Compound & Space group & System & Functional & Remark & Result \\
\hline
Au1 K2 P1 & Cmcm & Se on the P site, 1 out of 8 & DD-r2SCANH & - & calculated maximum gap around the Fermi energy 0.924 eV; total magnetic moment per cell 1 μ_B; maximum site-projected spin moment 0.060 μ_B \\
ordered Sn$_{0.5}$Ge$_{1.5}$SiN$_4$ & R$\bar{3}$m & neutral Si-on-Ge antisite, supercell size: 56 atoms & PBEsol & - & calculated maximum gap around the Fermi energy 1.226 eV; calculated energy gap between occupied and unoccupied states 1.226 eV \\
ordered Al$_2$Zr$_{0.5}$Ti$_{0.5}$O$_5$ & Amm2 & neutral missing O atom (next to 2 Al and 2 Ti), supercell size: 48 atoms & HSE06 & - & calculated maximum gap around the Fermi energy 2.874 eV; calculated energy gap between occupied and unoccupied states 2.423 eV \\
ordered Hf$_{0.5}$Zr$_{0.5}$SnS$_4$ & C2/m & neutral Hf-on-Sn antisite, supercell size: 24 atoms & r²SCAN & - & calculated maximum gap around the Fermi energy 0.477 eV; calculated energy gap between occupied and unoccupied states 0.477 eV \\
stannite-type Cu$_2$CdSnTe$_4$ & - & Cr on the Cu site, 1 out of 8 & HSE06 & - & calculated maximum gap around the Fermi energy 0.337 eV; calculated energy gap between occupied and unoccupied states 0.292 eV; total magnetic moment per cell 5 μ_B; maximum site-projected spin moment 4.035 μ_B \\
F1 H3 K4 & I4/mmm & - & RS-DDH & - & calculated maximum gap around the Fermi energy 6.447 eV; calculated energy gap between occupied and unoccupied states 6.447 eV \\
Br4 In1 K3 & I4/mmm & neutral missing In atom, supercell size: 32 atoms & HSE06 & - & calculated maximum gap around the Fermi energy 1.843 eV; calculated energy gap between occupied and unoccupied states 0.826 eV; total magnetic moment per cell 1 μ_B; maximum site-projected spin moment 0.391 μ_B \\
LuH2Br & - & sheet & HSE12 & - & calculated maximum gap around the Fermi energy 2.747 eV; calculated energy gap between occupied and unoccupied states 2.747 eV \\
ordered InP$_{0.75}$As$_{0.25}$ & Pm & neutral missing P atom (site 1 of 6), supercell size: 32 atoms & HSE06 & doubtful & calculated maximum gap around the Fermi energy 0.279 eV \\
InGa3PSb3 & Amm2 & - & HSE06 & - & calculated maximum gap around the Fermi energy 0.594 eV; calculated energy gap between occupied and unoccupied states 0.594 eV \\
InAl2NP2 & I-4m2 & C substituting for N, 1 in 5 & HSE06 & - & calculated maximum gap around the Fermi energy 0.961 eV; calculated energy gap between occupied and unoccupied states 0.961 eV; total magnetic moment per cell 1 μ_B; maximum site-projected spin moment 0.360 μ_B \\
Bi1 Mg6 O30 Ti11 & P1 & - & HISS & - & calculated maximum gap around the Fermi energy 1.956 eV; calculated energy gap between occupied and unoccupied states 1.486 eV; maximum site-projected spin moment 0.172 μ_B \\
CuBO2 & I-42d & - & DD-RSH-CAM & - & calculated maximum gap around the Fermi energy 5.118 eV; calculated energy gap between occupied and unoccupied states 5.118 eV \\
Ba1 F6 K1 V1 & P3m1 & neutral K self-interstitial, supercell size: 27 atoms & HSE06 & - & calculated maximum gap around the Fermi energy 2.972 eV; calculated energy gap between occupied and unoccupied states 0.174 eV; total magnetic moment per cell 7 μ_B; maximum site-projected spin moment 2.181 μ_B \\
As1 Ba2 Ge2 Se7 Sr2 & P1 & intermediate pair & HISS & - & calculated maximum gap around the Fermi energy 1.680 eV; calculated energy gap between occupied and unoccupied states 1.680 eV \\
Mg1 O4 Sn1 Zn1 & Cm & - & WC & doubtful & calculated maximum gap around the Fermi energy 0.602 eV \\